compound; system; method; remark; spin-up minus spin-down s-electron count in the atomic PAW sphere [electrons]; p-orbital spin population in the atom's PAW sphere [electrons]; local d spin magnetization in the PAW sphere [electrons]
melt-quenched amorphous InGaZnO4 (quench rate 3 K/ps); "Zn atom (neighbours O at 1.94, 1.98 and 2.02 Å; nearest metal Ga at 2.84 Å; 2.06 Å from the defect) at an O vacancy holding one H (charge 0; as H on metal; the missing O was bonded to 1 In, 1 Ga and 2 Zn; nearest metals Ga at 1.8 Å, Zn at 2.1 Å, In at 2.4 Å, Zn at 2.5 Å and Ga at 3.5 Å)"; LAK on r2SCAN geometries; "a learned potential made the glass; it may ionize in a larger cell; this form is never the stable one in HSE06"; 0.047; 0.050; 0.009